HSE06 + SOC run on Cu2CdSiS4 [Pmn21], electrons finished: thermoelectric power at 900 K and a carrier density of 1e+18 cm⁻³ = -460 μV K⁻¹, thermoelectric power at 900 K and a carrier density of 1e+19 cm⁻³ = -266 μV K⁻¹, thermoelectric power at 900 K and a carrier density of 1e+20 cm⁻³ = -108 μV K⁻¹
r²SCAN + SOC run on K2PbBe2F8 [R-3m], electrons finished: thermoelectric power at 900 K and a carrier density of 1e+18 cm⁻³ = -787 μV K⁻¹, thermoelectric power at 900 K and a carrier density of 1e+19 cm⁻³ = -588 μV K⁻¹, thermoelectric power at 900 K and a carrier density of 1e+20 cm⁻³ = -390 μV K⁻¹, thermoelectric power at 900 K and a carrier density of 1e+21 cm⁻³ = -186 μV K⁻¹
HSE06 + SOC run on trigonal MgInGaF6 [P312], holes finished: thermoelectric power at 900 K and a carrier density of 1e+18 cm⁻³ = 771 μV K⁻¹, thermoelectric power at 900 K and a carrier density of 1e+19 cm⁻³ = 573 μV K⁻¹, thermoelectric power at 900 K and a carrier density of 1e+20 cm⁻³ = 375 μV K⁻¹, thermoelectric power at 900 K and a carrier density of 1e+21 cm⁻³ = 186 μV K⁻¹
hybrid DFT (HSE06) run on elpasolite Cs2NaErF6, n-type carriers finished: thermoelectric power at 900 K and a carrier density of 1e+18 cm⁻³ = -534 μV K⁻¹, thermoelectric power at 900 K and a carrier density of 1e+19 cm⁻³ = -337 μV K⁻¹, thermoelectric power at 900 K and a carrier density of 1e+20 cm⁻³ = -155 μV K⁻¹
r²SCAN + SOC run on cubic PtIn6Si2O9 [Fm-3m], n-type carriers finished: thermoelectric power at 900 K and a carrier density of 1e+18 cm⁻³ = -618 μV K⁻¹, thermoelectric power at 900 K and a carrier density of 1e+19 cm⁻³ = -421 μV K⁻¹, thermoelectric power at 900 K and a carrier density of 1e+20 cm⁻³ = -230 μV K⁻¹, thermoelectric power at 900 K and a carrier density of 1e+21 cm⁻³ = -78 μV K⁻¹
HSE06 + SOC run on orthorhombic PbZrO3 [Amm2], n-type carriers finished: thermoelectric power at 900 K and a carrier density of 1e+18 cm⁻³ = -579 μV K⁻¹, thermoelectric power at 900 K and a carrier density of 1e+19 cm⁻³ = -382 μV K⁻¹, thermoelectric power at 900 K and a carrier density of 1e+20 cm⁻³ = -194 μV K⁻¹, thermoelectric power at 900 K and a carrier density of 1e+21 cm⁻³ = -68 μV K⁻¹
HSE06 + SOC run on rock-salt InN [Fm-3m], holes finished: thermoelectric power at 900 K and a carrier density of 1e+18 cm⁻³ = 558 μV K⁻¹, thermoelectric power at 900 K and a carrier density of 1e+19 cm⁻³ = 657 μV K⁻¹, thermoelectric power at 900 K and a carrier density of 1e+20 cm⁻³ = 463 μV K⁻¹, thermoelectric power at 900 K and a carrier density of 1e+21 cm⁻³ = 264 μV K⁻¹
HSE06 + SOC run on beta-KSiH3, n-type carriers finished: thermoelectric power at 900 K and a carrier density of 1e+18 cm⁻³ = -728 μV K⁻¹, thermoelectric power at 900 K and a carrier density of 1e+19 cm⁻³ = -530 μV K⁻¹, thermoelectric power at 900 K and a carrier density of 1e+20 cm⁻³ = -339 μV K⁻¹, thermoelectric power at 900 K and a carrier density of 1e+21 cm⁻³ = -174 μV K⁻¹
HSE06 + SOC run on Sr3TeSe2 [Immm], electrons finished: thermoelectric power at 900 K and a carrier density of 1e+18 cm⁻³ = -626 μV K⁻¹, thermoelectric power at 900 K and a carrier density of 1e+19 cm⁻³ = -428 μV K⁻¹, thermoelectric power at 900 K and a carrier density of 1e+20 cm⁻³ = -235 μV K⁻¹, thermoelectric power at 900 K and a carrier density of 1e+21 cm⁻³ = -82 μV K⁻¹
r²SCAN + SOC run on monoclinic Li2Ti6O13 [C2/m], n-type carriers (remark: The electrons are so heavy that they may hop rather than move in bands, which the calculation assumes) finished: thermoelectric power at 900 K and a carrier density of 1e+18 cm⁻³ = -867 μV K⁻¹, thermoelectric power at 900 K and a carrier density of 1e+19 cm⁻³ = -669 μV K⁻¹, thermoelectric power at 900 K and a carrier density of 1e+20 cm⁻³ = -470 μV K⁻¹, thermoelectric power at 900 K and a carrier density of 1e+21 cm⁻³ = -272 μV K⁻¹
r²SCAN + SOC run on orthorhombic KPO2F2 [Pnma], holes (remark: The holes are so heavy that they may hop rather than move in bands, which the calculation assumes) finished: thermoelectric power at 900 K and a carrier density of 1e+18 cm⁻³ = 826 μV K⁻¹, thermoelectric power at 900 K and a carrier density of 1e+19 cm⁻³ = 628 μV K⁻¹, thermoelectric power at 900 K and a carrier density of 1e+20 cm⁻³ = 429 μV K⁻¹, thermoelectric power at 900 K and a carrier density of 1e+21 cm⁻³ = 228 μV K⁻¹
r²SCAN + SOC run on rhombohedral CdGa4Sb4Se [R3m], holes (remark: The undoped crystal's own electrons and holes change the coefficient by 10 μV/K or more up to 10¹⁸ per cm³ at 600 K and up to 10¹⁹ at 900 K, and the second set's often at heavier doping and lower temperature too. Those values, of which some even have their sign reversed, hang on the gap, and on giving electrons and holes the same relaxation time. r2SCAN usually makes a gap too narrow. HSE06 gives these bands a gap of 0.60 eV) finished: thermoelectric power at 900 K and a carrier density of 1e+18 cm⁻³ = -92 μV K⁻¹, thermoelectric power at 900 K and a carrier density of 1e+19 cm⁻³ = 231 μV K⁻¹, thermoelectric power at 900 K and a carrier density of 1e+20 cm⁻³ = 146 μV K⁻¹
r²SCAN + SOC run on orthorhombic Sr2MgBiSb [Cmc2_1], holes (remark: The undoped crystal's own electrons and holes change the coefficient by 10 μV/K or more up to 10¹⁸ per cm³ at 900 K, and the second set's often at heavier doping and lower temperature too. Those values hang on the gap, and on giving electrons and holes the same relaxation time. r2SCAN usually makes a gap too narrow. HSE06 gives these bands a gap of 0.88 eV) finished: thermoelectric power at 900 K and a carrier density of 1e+18 cm⁻³ = 314 μV K⁻¹, thermoelectric power at 900 K and a carrier density of 1e+19 cm⁻³ = 410 μV K⁻¹, thermoelectric power at 900 K and a carrier density of 1e+20 cm⁻³ = 224 μV K⁻¹, thermoelectric power at 900 K and a carrier density of 1e+21 cm⁻³ = 65 μV K⁻¹
r²SCAN + SOC run on Cu2CdGeTeSe3 [Cm], holes (remark: The undoped crystal's own electrons and holes change the coefficient by 10 μV/K or more up to 10¹⁸ per cm³ at 300 K, up to 10¹⁹ at 600 K and up to 10²⁰ at 900 K, and the second set's often at heavier doping and lower temperature too. Those values, of which some even have their sign reversed, hang on the gap, and on giving electrons and holes the same relaxation time. r2SCAN usually makes a gap too narrow. HSE06 gives these bands a gap of 0.72 eV) finished: thermoelectric power at 900 K and a carrier density of 1e+18 cm⁻³ = -86 μV K⁻¹, thermoelectric power at 900 K and a carrier density of 1e+19 cm⁻³ = -11 μV K⁻¹, thermoelectric power at 900 K and a carrier density of 1e+20 cm⁻³ = 253 μV K⁻¹, thermoelectric power at 900 K and a carrier density of 1e+21 cm⁻³ = 144 μV K⁻¹
HSE06 + SOC run on monoclinic AgRh(SO4)2 [C2/m], holes finished: thermoelectric power at 900 K and a carrier density of 1e+18 cm⁻³ = 786 μV K⁻¹, thermoelectric power at 900 K and a carrier density of 1e+19 cm⁻³ = 588 μV K⁻¹, thermoelectric power at 900 K and a carrier density of 1e+20 cm⁻³ = 390 μV K⁻¹, thermoelectric power at 900 K and a carrier density of 1e+21 cm⁻³ = 192 μV K⁻¹
HSE06 + SOC run on orthorhombic Rb2P3 [Fmmm], holes finished: thermoelectric power at 900 K and a carrier density of 1e+18 cm⁻³ = 626 μV K⁻¹, thermoelectric power at 900 K and a carrier density of 1e+19 cm⁻³ = 429 μV K⁻¹, thermoelectric power at 900 K and a carrier density of 1e+20 cm⁻³ = 239 μV K⁻¹, thermoelectric power at 900 K and a carrier density of 1e+21 cm⁻³ = 87 μV K⁻¹
HSE06 + SOC run on tetragonal Ag2CuPSe4 [I-4], n-type carriers finished: thermoelectric power at 900 K and a carrier density of 1e+18 cm⁻³ = -411 μV K⁻¹, thermoelectric power at 900 K and a carrier density of 1e+19 cm⁻³ = -228 μV K⁻¹, thermoelectric power at 900 K and a carrier density of 1e+20 cm⁻³ = -123 μV K⁻¹
HSE06 + SOC run on orthorhombic Ag3(NO3)2(N3) [Cmc2_1], holes finished: thermoelectric power at 900 K and a carrier density of 1e+18 cm⁻³ = 782 μV K⁻¹, thermoelectric power at 900 K and a carrier density of 1e+19 cm⁻³ = 584 μV K⁻¹, thermoelectric power at 900 K and a carrier density of 1e+20 cm⁻³ = 386 μV K⁻¹, thermoelectric power at 900 K and a carrier density of 1e+21 cm⁻³ = 188 μV K⁻¹
r²SCAN + SOC run on spinel Y2MgS4, holes finished: thermoelectric power at 900 K and a carrier density of 1e+18 cm⁻³ = 767 μV K⁻¹, thermoelectric power at 900 K and a carrier density of 1e+19 cm⁻³ = 569 μV K⁻¹, thermoelectric power at 900 K and a carrier density of 1e+20 cm⁻³ = 372 μV K⁻¹, thermoelectric power at 900 K and a carrier density of 1e+21 cm⁻³ = 185 μV K⁻¹
r²SCAN + SOC run on wadeite (K2ZrSi3O9), n-type carriers finished: thermoelectric power at 900 K and a carrier density of 1e+18 cm⁻³ = -740 μV K⁻¹, thermoelectric power at 900 K and a carrier density of 1e+19 cm⁻³ = -542 μV K⁻¹, thermoelectric power at 900 K and a carrier density of 1e+20 cm⁻³ = -351 μV K⁻¹, thermoelectric power at 900 K and a carrier density of 1e+21 cm⁻³ = -191 μV K⁻¹
r²SCAN + SOC run on monoclinic Ba4Bi3SbO12 [C2/m], holes (remark: The undoped crystal's own electrons and holes change the coefficient by 10 μV/K or more up to 10¹⁸ per cm³ at 900 K, and the second set's often at heavier doping and lower temperature too. Those values hang on the gap, and on giving electrons and holes the same relaxation time. r2SCAN usually makes a gap too narrow. HSE06 gives these bands a gap of 1.33 eV) finished: thermoelectric power at 900 K and a carrier density of 1e+18 cm⁻³ = 348 μV K⁻¹, thermoelectric power at 900 K and a carrier density of 1e+19 cm⁻³ = 518 μV K⁻¹, thermoelectric power at 900 K and a carrier density of 1e+20 cm⁻³ = 329 μV K⁻¹, thermoelectric power at 900 K and a carrier density of 1e+21 cm⁻³ = 130 μV K⁻¹
r²SCAN + SOC run on orthorhombic AuInSnSe3 [Cmcm], holes (remark: The undoped crystal's own electrons and holes change the coefficient by 10 μV/K or more up to 10¹⁹ per cm³ at 600 K and up to 10¹⁹ at 900 K, and the second set's often at heavier doping and lower temperature too. Those values hang on the gap, and on giving electrons and holes the same relaxation time. r2SCAN usually makes a gap too narrow. HSE06 gives these bands a gap of 0.63 eV) finished: thermoelectric power at 900 K and a carrier density of 1e+18 cm⁻³ = 12 μV K⁻¹, thermoelectric power at 900 K and a carrier density of 1e+19 cm⁻³ = 129 μV K⁻¹, thermoelectric power at 900 K and a carrier density of 1e+20 cm⁻³ = 179 μV K⁻¹, thermoelectric power at 900 K and a carrier density of 1e+21 cm⁻³ = 58 μV K⁻¹
r²SCAN + SOC run on monoclinic Ga2Te2Se [Cc], n-type carriers finished: thermoelectric power at 900 K and a carrier density of 1e+18 cm⁻³ = -688 μV K⁻¹, thermoelectric power at 900 K and a carrier density of 1e+19 cm⁻³ = -492 μV K⁻¹, thermoelectric power at 900 K and a carrier density of 1e+20 cm⁻³ = -306 μV K⁻¹, thermoelectric power at 900 K and a carrier density of 1e+21 cm⁻³ = -148 μV K⁻¹
HSE06 + SOC run on orthorhombic La4N2S3 [Pnnm], holes finished: thermoelectric power at 900 K and a carrier density of 1e+18 cm⁻³ = 681 μV K⁻¹, thermoelectric power at 900 K and a carrier density of 1e+19 cm⁻³ = 483 μV K⁻¹, thermoelectric power at 900 K and a carrier density of 1e+20 cm⁻³ = 286 μV K⁻¹, thermoelectric power at 900 K and a carrier density of 1e+21 cm⁻³ = 113 μV K⁻¹